First-principles data

1. Al(111) (clean surface), O atom (bonded to Ru, and to Al of the surface; one of 3 alike) of intact adsorbed RuO4, coverage = 0.91/nm2: r2SCAN+rVV10 (remark: at best metastable, as a reacted form is lower) d_O-Ru 1.87 angstrom, adsorbate–surface O–Al bond length 1.74 angstrom, perpendicular height above the outermost heavy atom of the adsorbate-free substrate 2.0 angstrom